compound; space group; theory; remark; result
Al1 Ge1 Se3; R-3; r²SCAN+D4; -; bulk modulus 35 GPa
La3PbO; Pm-3m; r2SCAN; -; "density 8.10 g/cm³; energy above competing phases 13 meV/atom; cohesive energy 5.11 eV/atom; states at Fermi level 0.92 per eV per atom"
LiPd7; Fm-3m; r²SCAN+DMFT at 600 K with a fixed double counting, paramagnetic, with an assumed rate for phonons; with mostly assumed scattering; "resistivity at 600 K by DMFT 22 μΩ cm; Seebeck coefficient at 600 K by DMFT -25.5 μV/K"
C1 N3 Sc8; R-3m; r2SCAN; -; phonon-limited resistivity at 300 K along the best direction in r2SCAN, with any correction for spin-orbit coupling 19.62 μΩ cm
ordered GeTe0.75Se0.25; R3m; HSEsol; -; formation energy -0.08 eV per atom
Cu1 Mg1 Ni1; Cmcm; r2SCAN; -; "density 5.83 g/cm³; energy above competing phases 95 meV/atom; cohesive energy 3.47 eV/atom; states at Fermi level 0.40 per eV per atom"
Co2NiGe2; Pmma; G₀W₀@r²SCAN; -; "lifetime of electrons at 2 eV by G0W0 5.7 fs; inelastic mean free path of electrons at 2 eV by G0W0 3.5 nm; inelastic mean free path of electrons at 5 eV by G0W0 1.4 nm; lifetime of holes at 2 eV by G0W0 2.5 fs; inelastic mean free path of holes at 2 eV by G0W0 0.3 nm"
Ba2 O5 Se1; I4mm; HSE06+D3; -; formation energy -2.04 eV per atom
SrC6; P63/mmc; r2SCAN; -; formation energy -0.08 eV per atom
Ga4 Sb2 Sn1 Te1; I-42m; phonons at Γ and the response to a field (r²SCAN+rVV10); -; "static permittivity, as AMSET was given it 17.4; polar phonon's effective energy 22 meV"
TaV2C; C2/m; r2SCAN; -; bulk modulus 214 GPa
tetragonal SiS2; I-42d; AMSET without the carriers' screening of phonons (r²SCAN's bands fitted to HSE06's, with spin-orbit coupling); -; "mobility of electrons at 600 K by AMSET 26 cm²/(V s); peak power factor with electrons at 600 K by AMSET 14.1 μW/(cm K²); Seebeck coefficient with 10¹⁹ electrons per cm³ at 600 K by AMSET -362 μV/K; peak figure of merit with electrons at 600 K for an assumed lattice 0.48; mobility of electrons at 600 K by AMSET along the second-best axis 19 cm²/(V s); rate at which polar phonons scatter electrons in the pure crystal at 600 K 112.0 per ps"
(11-24) As1 Cr1 surface; P6_3/mmc; r2SCAN; -; work function 4.59 eV
ordered TbGe0.5Si0.5; Amm2; r²SCAN, for the best-conducting or the mean polarisation; above a zero of ε1 at 1.45 eV that is too damped to count; energy of the lowest plasmon for the best-conducting or the mean polarisation 15.11 eV
(01-12) ferroelectric LiNbO3 surface; R3c; r2SCAN; -; surface energy 0.89 J/m²
Mo2 O8 Si1; P2/c; HSE06; -; volume 10.5 Å³ per atom